Calculated properties

We ran PET-OMat-S+D3(BJ) (machine-learned potential) on HfSeS (P2/m) and found that its HfS₂–HfSe₂ mixing energy (P3̄m1 endmembers as reference) is 4.019 meV per atom.